First-principles data

Compound  Symmetry  Case  Functional  Result  lab value
Mo3W  Pm-3n  -  r²SCAN+SOC  volume 16.0 Å³/atom  -
ilmenite-type LiNbO3  -  (11-20)-plane biaxial strain: -2%  PBEsol+DMFT  largest lasting moment of a d shell in the paramagnet 0.015 μB; largest instantaneous moment of a d shell 1.366 μB  -
zinc-blende BP  F-43m, cubic  -1% uniaxial strain parallel to [110]  r²SCAN+D3(BJ)-ATM  lowest optical phonon at the zone centre (negative if imaginary) 826.9 cm⁻¹; mean electronic relative permittivity 8.735; long-wavelength refractive index (mean over directions) 2.955  unstrained BP (zinc-blende, F-43m): electronic permittivity = 8.2; unstrained BP (zincblende, F-43m): refractive index = 3.1 (300 K)
Mg2CdZn2O5  R-3m, rhombohedral  +0.75% uniaxial strain parallel to [1-100]  DFT (r2SCAN)  volume 10.3 Å³/atom  -